Computed values

Calculations on the gas-phase dissociation Zr(OEt)2⁺ → Zr(OEt)⁺ + OEt with ωB97M-V//ωB97X-D3(BJ) (remark: not checked against measurements; a structure keeps a stray imaginary mode) yield a ΔE_diss(0 K) of 5.10 eV. With HSE06//r2SCAN+rVV10, we obtain for α-quartz SiO2(0001) with 9.7 geminal silanols per nm², after replacing 9.7 OH per nm² by F (1.44 nm² cell) a highest occupied energy level of the slab with respect to vacuum of -10.27 eV and a LUMO energy of the slab with respect to the vacuum level of -2.55 eV. With ωB97M-V//ωB97X-D3(BJ), we obtain for the gas-phase dissociative electron attachment e⁻ + ZrCl(NH2) → ZrCl + NH2⁻ (remark: not checked against measurements; a ground state's spin is unsure) a thermodynamic threshold energy at 0 K of 3.79 eV. With r2SCAN+rVV10, we obtain for wurtzite AlN with Mg on 8.33% of the cation sites and Hf on 8.33% of the cation sites ((0001) film at -3% biaxial strain, one quasi-random Al40Mg4Hf4N48 cell) (remark: not checked against measurements) a piezoelectrically stiffened longitudinal sound velocity along the c axis of 9.78 km/s. With r²SCAN, we obtain for a Ga atom (bonded to 5 O; 3.51 Å from the defect) at interstitial H (charge -1; as a hydroxyl; nearest metals Ga at 2.3 Å, Ga at 2.4 Å, Zn at 2.4 Å, In at 2.6 Å and Zn at 2.7 Å) in amorphous InGaZnO4 (a-InGaZnO4) (remark: not checked against measurements; a learned potential made the glass; it may ionize in a larger cell; metals trap two of the electrons, and in HSE06 such forms are almost never as stable as charge +1; includes a lasting rearrangement of the glass; without the cell's charged background, about 0.2 eV higher per unit of positive charge; with the core hole its sign may differ) an initial-state contribution to the Ga 1s binding energy shift from the average over Ga atoms in the defect-free film of -0.28 eV and a Ga 1s binding energy shift in the initial-state approximation, relative to the same atom without the defect of -0.02 eV. Calculations on the reaction Cl* + H* → HCl(g) (recombinative desorption) with one atom from each of two neighbouring top atoms that aren't dimerised (SiH-Cl and SiH-H) on otherwise H-terminated Si(001)-2×1 with −3.0% in-plane strain (slab model with a 2.22 nm² lateral cell) with ωB97M-V//r2SCAN+rVV10 with a CCSD(T) cluster correction (remark: r2SCAN+rVV10 missed its lab check on barriers; a lower path may exist) yield an energy barrier of 2.28 eV and a reverse activation barrier measured from the adsorbed final state of 1.58 eV. Calculations on the reaction AlH(Cp)* → Al(Cp)* + H* on Al-terminated RuAl(100) with harmonic transition-state theory on optB88-vdW//rev-vdW-DF2 (remark: the same calculation in rev-vdW-DF2 missed its lab check on barriers) yield a log10 k_f(200 °C) in s⁻¹ of 7.9, a log10 k_f(300 °C) in s⁻¹ of 8.9, a log10 k_f(400 °C) in s⁻¹ of 9.6 and a log10 of the reverse rate constant in s⁻¹ at 300 °C, per site at unit coverages of 12.4. Calculations on Ca incorporated on the Ga sublattice (Ca(Ga)) in beta-gallium oxide (4i lattice site, nearest-neighbour shell of 6 O atoms, mean separation 2.00 Å) with DD-RSH-CAM yield a d_min(Ca–O), q = +1 of 2.10 Å, a displacement of Ca from the lattice site in charge state +1 of 0.14 Å, a d_min(Ca–O), q = 0 of 2.18 Å, a displacement of Ca from the lattice site in charge state 0 of 0.09 Å, a d_min(Ca–O), q = -1 of 2.15 Å and a displacement of Ca from the lattice site in charge state -1 of 0.08 Å. With HSE06 ΔSCF, we obtain for a Ge atom (bonded to 1 H at 1.52 Å and 3 Ge at 2.41 to 2.44 Å; 0.9 Å into the Ge from the interface) in a stack of crystalline Ge(001) with a nitrided GeO2 overlayer (remark: atoms' shifts narrowly missed their lab check; one small model of the interface) a Ge 2p core-level shift with respect to the mean binding energy in the germanium interior of -0.05 eV. With PBE0-D3(BJ), we obtain for the gas-phase reaction Al(CH2CHCH2)(N(CH3)2)2 → Al(N(CH3)2) + CH3N(CH3)CH2CHCH2 an imaginary frequency of the transition state (magnitude) of 497 cm^-1, an aluminum-carbon distance in the activated complex (bond being broken) of 2.46 Å, an aluminum-nitrogen distance in the activated complex (bond being broken) of 1.911 Å and a forming C-N bond distance at the TS of 1.907 Å. Calculations on Ni2Si(100) (δ phase, Ni termination) with Ta on one top-plane Ni site (c > a > b cell setting) with RPBE on rescaled rev-vdW-DF2 geometries (remark: the same calculation in rev-vdW-DF2 missed its lab check on pure metals; run without spin, though it may be magnetic; reference state: run without spin, though it may be magnetic) yield an impurity segregation energy, E(this site) − E(same site type 4.4 Å deep) of 0.62 eV. Calculations on a C atom (bonded to H and 2 C, and to Al of the surface; one of 2 alike) of intact adsorbed RuCp2 on clean AlN(10-10) slab (surface coverage 1.08 nm⁻²) with r2SCAN ΔSCF on r2SCAN+rVV10 geometries (remark: not checked against measurements; partly dissociated, with a bond stretched by over 18%) yield a core-level C 1s binding-energy shift (relative to C bonded to H, 2 C and Ru in gaseous RuCp2) of -0.62 eV, an initial-state part of the C 1s shift (relative to C bonded to H, 2 C and Ru in gaseous RuCp2) of 0.54 eV and a final-state (screening) part of the C 1s shift (relative to C bonded to H, 2 C and Ru in gaseous RuCp2) of -1.16 eV.